Calculated properties

formula  system  theory  remark  slope of the formation energy with tensile biaxial strain in the (001) plane (charge 0) [meV/%]  slope of the formation energy with tensile strain under uniaxial stress along [100] (charge 0) [meV/%]
α-alumina  Hf substituting for Al next to Y substituting for Al, lowest-energy structure taken separately for each charge  HSE06  the supercell may bias an open shell's anisotropy; not checked against measurements  -791  -277